Computed values

* Co8TiSe18 (R-3m): r2SCAN+rVV10 magnetic moment 0.00 μB/atom
* WMn4Sb4 (I4/m): r²SCAN magnetic moment 0.00 μB/atom
* Th3HfO8 (Pm-3m): r²SCAN magnetic moment 0.00 μB/atom
* Pt3AuSi (P4/nmm): r²SCAN magnetic moment 0.00 μB/atom
* ZrReN3 (Cmcm): r²SCAN magnetic moment 0.00 μB/atom
* LiGe6(BF4)N6F6 (P-3): vdW-DF-cx magnetic moment 0.00 μB/atom
* AlSbO3(SeO3) (P3): r2SCAN+D4 magnetic moment 0.00 μB/atom
* ZrTiSi (I4/mmm): r²SCAN magnetic moment 0.00 μB/atom
* Ca2Sc5O9 (C2/m): r²SCAN magnetic moment 0.00 μB/atom
* SiH (P-3m1): r2SCAN+rVV10 magnetic moment 0.00 μB/atom
* Al5GeSe4 (P-3m1): r²SCAN magnetic moment 0.00 μB/atom
* Ni4ZnGa3 (Cmmm): r²SCAN magnetic moment 0.00 μB/atom
* InSbO2F4 (P2/c): r2SCAN+rVV10 magnetic moment 0.00 μB/atom
* Ag2Te (P1): r2SCAN+rVV10 magnetic moment 0.00 μB/atom
* TaW8Pt (P4/nmm): r²SCAN magnetic moment 0.00 μB/atom
* kyanite (Al2SiO5) (P-1): r²SCAN magnetic moment 0.00 μB/atom
* Ca(BF4)2 (I-4m2): PBE0 magnetic moment 0.00 μB/atom
* KY4Ge5 (Pmma): r²SCAN magnetic moment 0.02 μB/atom
* Mn2Co6Al7Pb (P4/nmm): r²SCAN magnetic moment 0.00 μB/atom
* Mg12Zn7Al2 (Cmmm): r²SCAN magnetic moment 0.00 μB/atom
* Nb3GeC2 (P63/mmc): r²SCAN magnetic moment 0.00 μB/atom
* Sc17Ti4Ta4C21 (P-1): r²SCAN (remark: the magnetic order is undecided) magnetic moment 0.06 μB/atom
* Ba5V5O14 (P-3m1): r2SCAN+U (remark: the magnetic order is undecided) magnetic moment 0.29 μB/atom
* OsW17S36 (Amm2): vdW-DF3-opt2 magnetic moment 0.00 μB/atom